| Crystal | Symmetry | Method | Bulk modulus B0 [GPa] |
|---|---|---|---|
| PdSnS | Pca21 | PBEsol | 112 |